Calculated properties

Li2Zn (I4/mmm, no. 139) was studied in PBEsol, where its density of states within about 0.2 eV of the Fermi energy equals 0.390 states/eV per atom and its avg. Fermi velocity vF equals 7.805 10⁵ m/s.
Within r2SCAN, a sheet of NbTe2 (remark: doubtful) is found to have a density of states within about 0.2 eV of the Fermi energy of 0.734 states/eV per atom.
rock salt indium phosphide was studied in PBE, where its density of states within about 0.2 eV of the Fermi energy equals 0.556 states/eV per atom, its avg. Fermi velocity vF equals 6.994 10⁵ m/s, its G_VRH equals 36.00 GPa, its E_VRH equals 92.99 GPa, its elastic tensor component C11 equals 145.1 GPa and its elastic tensor component C12 equals 38.87 GPa. Measurements on InP (F-43m) find a shear modulus of 34 GPa and a Young's modulus of 95 GPa (polycrystal).
Within PBE, hcp Sc (P63/mmc) is found to have a density of states within about 0.2 eV of the Fermi energy of 2.020 states/eV per atom and an avg. Fermi velocity vF of 2.298 10⁵ m/s.